Calculated properties

Compound & Space group & System & Theory & Remark & Result & experiment \\
\hline
brownmillerite barium indate & - & - & r2SCANh & - & electronic permittivity 3.91; lowest optical vibration at Γ 81 cm⁻¹; highest vibration at Γ, with the longitudinal shift 657 cm⁻¹ & - \\
Li$_{2}$SrNb$_{2}$O$_{7}$ & Cmcm, No. 63 & - & DFT-r2SCAN & - & bulk modulus 120 GPa & - \\
Ti$_{2}$Te & C2/m, No. 12 & - & DFT-r2SCAN & - & density 5.97 g/cm³; energy above competing phases 33 meV/atom; cohesive energy 4.44 eV/atom; states at Fermi level 0.62 per eV per atom & - \\
WNi6Al & P4/mmm & (112) surface, no spin & DFT-r2SCAN & - & surface energy 2.21 J/m² & - \\
Ag$_{3}$FeV$_{2}$O$_{8}$ & C2/c, No. 15 & - & DFT-r2SCAN & - & magnetic moment 0.00 μB per atom & - \\
AcPt$_{3}$ & Pm-3m, No. 221 & - & DFT-r2SCAN & - & volume 19.9 Å³ per atom & - \\
WZnAl$_{2}$ & I-4m2, No. 119 & - & DFT-r2SCAN & - & shear modulus 115 GPa; Young's modulus 278 GPa & - \\
Rb$_{3}$Ga$_{2}$As$_{2}$ & R-3m, No. 166 & - & vdW-DF-cx & - & volume 37.9 Å³ per atom & - \\
NiSbO4 & I41md & - & DFT-r2SCAN & - & width of the hyperbolic range of photon energy 0.00 eV; chroma C* 9; lightness L* 42; redness a* -3; yellowness b* -8; share of sunlight that a flat surface absorbs 70 % & - \\
Ti$_{2}$TaGe$_{2}$ & P4/mbm, No. 127 & (211) surface plane & DFT-r2SCAN & - & surface energy 1.94 J/m² & - \\
Ag$_{2}$MgSnTe$_{4}$ & I-42m, No. 121 & - & r2SCAN+rVV10 & - & lattice thermal conductivity in its best direction at 300 K by the Boltzmann equation in r2SCAN 1.07 W/(m K) & - \\
Hg3Se2S & Cc & (33-1) surface & DFT-r2SCAN & - & surface energy 0.21 J/m² & - \\
MnP-type nickel monosilicide & - & (111) surface plane, NM calculation & DFT-PBEsol & - & work function 4.76 eV & NiSi (Pnma): work function 4.82 eV \\
GdAgTe$_{2}$ & P-42$_{1}$m, No. 113 & - & DFT-r2SCAN & without LO-TO splitting & highest zone-center phonon 148 cm⁻¹ & - \\
ordered MoTe$_{1.5}$Se$_{0.5}$ & P3m1, No. 156 & - & derived from HSE06+D3 and from r2SCAN's bands fitted to HSE06's (with spin-orbit coupling) & - & calculated band gap with spin-orbit coupling 0.76 eV & - \\
Ga$_{2}$Al$_{4}$O$_{9}$ & C2/m, No. 12 & - & DFT-r2SCAN & - & bulk modulus 197 GPa & - \\